Calculated properties

compound, space group, system, method, remark, result
hexagonal VWRh6, P-6m2, -, r2SCAN, -, unit cell dimension a 5.426 Å; cell parameter along the c axis 4.311 Å
triclinic Ba2Ag2Se3, P-1, "neutral antisite silver on the selenium sublattice (4-fold site), 28-atom supercell, referenced to the pure elements", optB88-vdW, doubtful: it includes the strain energy of another functional's geometry, energy of formation 3.31 eV
triclinic ordered Sn0.375Ge0.625Se0.125Te0.875, P1, "neutral tellurium self-interstitial, 32-atom supercell, referenced to the pure elements", HSE06, doubtful: it includes the strain energy of another functional's geometry, energy of formation 3.13 eV
monoclinic Sr2Bi2O5, P2_1/c, "antimony-for-bismuth substitution, 1 out of 8", HSE06, -, substitutional energy -0.70 eV
stannite-type Cu2CdSnS4, -, "bismuth-for-cadmium substitution, 1 out of 4", r2SCAN, -, substitutional energy 2.51 eV
tetragonal TaNbPd, P4/nmm, "neutral antisite niobium on the tantalum sublattice, supercell size: 24 atoms", rMS-RPBEl, -, electronic DOS in a window of about ±0.4 eV centered on the Fermi energy 0.770 states/eV per atom
tetragonal Ni2AuIn2(100) slab, P4/mbm, slab thickness = 13.7 Å, BEEF-vdW, doubtful: it includes the strain energy of another functional's geometry, surface energy γ 1.24 J/m2
tetragonal SnS2, I4_1/amd, "ruthenium-for-tin substitution, 1 out of 8", r2SCAN+D3(BJ), -, substitutional energy 0.86 eV
PdNi, -, "(11-20)-oriented film, approximately 8 Å thick", HSE06, -, magnetic moment 0.66 Bohr magnetons per atom
TiRuFeAl, F-43m, "(110) surface, 8.4 Å film", r2SCAN, doubtful, electronic DOS in a window of about ±0.2 eV centered on the Fermi energy 0.578 states/eV per atom; spin polarisation near the Fermi level -32.34 %; largest atomic spin magnetic moment 2.832 μ_B
rhombohedral CdI2, R-3m, "ultrathin sheet, 2-layer stack", r2SCAN+D3(BJ), -, directional harmonic mean hole mass ⟨1/mh*⟩⁻¹ 0.644 m_e
MnSi2, I4/mmm, -, r2SCAN, -, ΔEf -0.20 eV per atom
SrCuO2, Cmcm, "Pt substituting for Cu, 1 in 8", r2SCAN, -, electronic DOS in a window of about ±0.4 eV centered on the Fermi energy 0.181 states/eV per atom
PtSeTe, P21/m, -, PBEsol, -, ΔEf -0.40 eV per atom
triclinic SrMg2Sn4, P-1, "gallium-for-tin substitution (site 4 of 4), 1 out of 16", r2SCAN, -, electronic DOS in a window of about ±0.4 eV centered on the Fermi energy 0.357 states/eV per atom
monoclinic Rh2Ni5Al7, P2/m, "neutral missing aluminum atom (site 1 of 4), 28-atom supercell, referenced to the pure elements", LDA, doubtful: it includes the strain energy of another functional's geometry, energy of formation 3.00 eV